DFT results

Cu2Ga4P2SeS3 [C2, #5]
functional: HSE06
computed electronic band gap: 1.48 eV

MgAgCl3 [P21/m, #11]
functional: r2SCAN
remark: doubtful
m_h* (harmonic average over directions): 2.093 m_0

triclinic CaGe2O5
functional: HSEsol
computed widest DOS gap near the Fermi level E_F: 4.538 eV
computed highest occupied to lowest unoccupied eigenvalue gap: 4.538 eV

Cs2CeI5Br [Cm, #8]
functional: r2SCAN
mean shortest distance from Br to any other atom: 2.764 Å
mean shortest distance from I to any other atom: 3.026 Å

Cd3Zn5S2Te6 [Cm, #8], neutral interstitial O atom (O_i), 32-atom cell
functional: r2SCAN
largest displacement of a host atom: 0.683 Å

B2 LaTl, (110) surface plane, 13.9 Å film
functional: r2SCAN
D(E) averaged from about 0.2 eV below to about 0.2 eV above E_F: 0.873 states/eV per atom

SnHgS2 [P-3m1, #164]
functional: r2SCAN
computed electronic band gap: 0.30 eV

CaLa2ThN4 [I4/mmm, #139]
functional: PET-OMat-S (machine-learned potential)
elastic stiffness constant C44: 69.30 GPa
ν_H: 0.289
aggregate compressional wave velocity V_P: 5.354 km/s
aggregate shear-wave velocity V_S: 2.917 km/s
Debye temperature derived from elastic moduli: 370.6 K